Simulation summary

crystal; symmetry; system; theory; result; experiment
ordered Mg0.5Zn0.5S; P-4m2; -; ensemble Monte Carlo (on r²SCAN's valleys corrected by HSE06); "mean velocity of electrons over their first 50 nm at 100 kV/cm 1.57 10⁷ cm/s; drift velocity of electrons at 100 kV/cm 1.74 10⁷ cm/s"; -
Rb2Cu2O3; Ima2; temperature: 300; Boltzmann equation in PET-MAD, on a structure that the potential relaxed and DFT didn't; mean width of the phonons, as a share of their frequency, at 300 K by the Boltzmann equation in a learned potential 8.94 %; -
Zr3Pt4Sb4; I-42m; -; r2SCAN; "density 10.03 g/cm³; cohesive energy 5.56 eV/atom"; -
SrPdO3; Pnma; start: r²SCAN, carriers: electrons; G0W0 from r²SCAN; "electron mass by G0W0, in the lightest direction 1.15 mₑ; electron mass by G0W0, in the heaviest direction 1.70 mₑ"; -
CaIrGa4; Pmma; -; r2SCAN; volume 18.3 Å³/atom; -
Ta2W3Si10 (105); I4/mmm; -; r²SCAN+rVV10; surface energy 2.53 J/m2; -
TaFeB; P-62m; -; r2SCAN; "density 12.49 g/cm³; energy above competing phases 32 meV/atom; cohesive energy 6.84 eV/atom; states at Fermi level 0.39 per eV per atom"; -
ordered MgGa0.75Al0.25; I4/mcm; -; r2SCAN; volume 18.9 Å³/atom; -
Li2AlBTe4; Pc; -; B3LYP; static permittivity 7.8; -
Ba6Ga2O; P21/c; -; r2SCAN; volume 38.7 Å³/atom; -
CaCo3Ti4O12; R3; -; r²SCAN+U; "shear modulus 107 GPa; Young's modulus 275 GPa"; -
ScInSb2B3N3Te6; P3; -; rev-vdW-DF2; volume 24.2 Å³/atom; -
In2Te3; P63mc; -; optB86b-vdW; energy of formation -0.24 eV/atom; In2Te3 (F-43m): formation enthalpy -191.6 kJ/mol (298.15 K)
GaCr(BO3)2; R-3; -; HSE06; calculated band gap 5.08 eV; -
Th4CSe3; R-3m; -; r2SCAN; "shear modulus 46 GPa; Young's modulus 120 GPa"; -
CuGe2P3; Imm2; -; HSE06 with spin-orbit coupling; calculated band gap 0.33 eV; CuGe2P3 (phase not stated): band gap 0.9 eV (298 K)
ScInS2; R-3m; -; r²SCAN+rVV10, without spin-orbit coupling, averaged at 300 K, over all directions; mean hole mass 0.30 mₑ; -
Y3AlO6; Cmc21; -; r2SCAN; "density 4.96 g/cm³; energy above competing phases 15 meV/atom; cohesive energy 7.04 eV/atom"; -
Cs4PbFeO6; Amm2; -; r²SCAN+U; volume 20.9 Å³/atom; -
ordered Tc3Ge0.5Si0.5 (104); P4/mmm; -; PBEsol; surface energy 2.37 J/m2; -
ZnTiO3; P21/c; -; r²SCANh; "electronic permittivity 5.10; lowest optical vibration at Γ 79 cm⁻¹; highest vibration at Γ, with the longitudinal shift 786 cm⁻¹"; -
AgZn3; R-3m; (10-17) surface; r2SCAN; work function 4.42 eV; -
LaZrSbO6; P312; -; PBE0; energy of formation -2.80 eV/atom; -
CuSiP2; I-42d; spin-orbit: if heavy; anisotropic Eliashberg theory in r²SCAN; superconducting temperature by anisotropic Eliashberg theory in r2SCAN, with any correction for spin-orbit coupling 4.0 K; -